Calculated properties

Formula & Symmetry & Theory & Remark & Formation energy [eV/atom] & experiment \\
\hline
NiCoSe$_2$ & R$\bar{3}$m, no. 166 & MS-PBEl & - & -0.02 & - \\
TiPtCu2 & Cmcm & DFT-PBEsol & - & -0.41 & - \\
Ca$_3$S$_2$Se & Immm, no. 71 & PET-OMAD-S (machine-learned potential) & - & -2.16 & - \\
BaZnIn$_3$ & I4mm, no. 107 & DFT-HSE06 & - & -0.43 & - \\
TiNb5N6 & R32 & DFT-r2SCAN & - & -1.37 & - \\
Pb$_3$Sn$_2$S$_2$Se$_3$ & R3m, no. 160 & DFT-PBEsol & - & -0.51 & - \\
CsCuS & P63/mmc & PET-OMAD-S (machine-learned potential) & - & -0.70 & - \\
Ga$_4$PAs$_2$Sb & P$\bar{4}$2m, no. 111 & DFT-PBEsol & - & -0.25 & - \\
Cd$_3$Zn$_2$Te$_5$ & I$\bar{4}$m2, no. 119 & LDA+SOC & doubtful: it includes the strain energy of another functional's geometry & -0.34 & - \\
Co$_2$AgSn$_4$ & R$\bar{3}$m, no. 166 & DFT-HSE06 & - & 0.15 & - \\
Rb$_2$HfBr$_6$ & Fm$\bar{3}$m, no. 225 & PET-MAD-S 1.6 (machine-learned potential) & - & -2.00 & - \\
Cd$_3$MnSe$_4$ & R3m, no. 160 & AM05 & not the ground state & -0.49 & - \\
Ti$_4$CuGaN$_2$ & P$\bar{6}$m2, no. 187 & rev-vdW-DF2 & doubtful: it includes the strain energy of another functional's geometry & -1.19 & - \\
Lu$_2$NO & R$\bar{3}$m, no. 166 & MS2 & - & -2.46 & - \\
GaInS$_2$ & R3m, no. 160 & SCAN & - & -0.49 & - \\
RhNi$_2$AgAl$_4$ & P4/mmm, no. 123 & TM & - & -0.53 & - \\
Pt$_3$Cd$_2$Cu & P$\bar{3}$m1, no. 164 & DFT-PBEsol & - & -0.14 & - \\
CsZnInBr$_2$Cl$_4$ & C2, no. 5 & DFT-r2SCAN & - & -1.53 & - \\
CaAgP & P6$_3$/mmc, no. 194 & PET-OMAD-S (machine-learned potential) & - & -0.78 & - \\
Cd4TeSe3 & Pm-3m & DFT-PBEsol & - & -0.39 & - \\
Cs$_4$KH$_5$ & R$\bar{3}$m, no. 166 & PET-OMAD-S (machine-learned potential) & - & -0.20 & - \\
stishovite (silicon(IV) oxide) & P4$_2$/mnm, no. 136 & DFT (LDA) & doubtful: it includes the strain energy of another functional's geometry & -3.16 & formation enthalpy = -874.4 kJ/mol (stishovite, 298 K) \\
Li2BaTiO4 & I-42m & DFT-HSE06 & - & -2.75 & - \\
RbRaF6 & Pm-3 & r2SCAN+SOC & - & -2.09 & - \\